SrFe2TiO6 (R32, rhombohedral) was studied in BLYP (remark: not the ground state), where its formation energy per atom equals -2.18 eV/atom.
Within PBE+D3(BJ), LiBiCl4 (C2/m, monoclinic) is found to have a formation energy per atom of -1.35 eV/atom.
Within TPSS, Cd2Zn3Se3Te2 (R3m, rhombohedral) (remark: doubtful: it includes the strain energy of another functional's geometry) is found to have a formation energy per atom of -0.50 eV/atom.
Ni2Au2CdGe (P-6m2, hexagonal) was studied in DFT (PBEsol) (remark: doubtful: it includes the strain energy of another functional's geometry), where its formation energy per atom equals 0.00 eV/atom.
Within DFT (PBEsol), trizirconium tetranitride (Fd-3m, cubic) is found to have a formation energy per atom of -1.66 eV/atom.
FeWSn2 (P21, monoclinic) was studied in PET-OMat-S (machine-learned potential), where its formation energy per atom equals 0.40 eV/atom.
Within DFT (PBEsol), Na3AsSe4 (I-43m, cubic) is found to have a formation energy per atom of -0.68 eV/atom.
Within DFT (PBE), orthorhombic TiNiSi (Pnma, orthorhombic) (remark: doubtful: it includes the strain energy of another functional's geometry) is found to have a formation energy per atom of -0.83 eV/atom.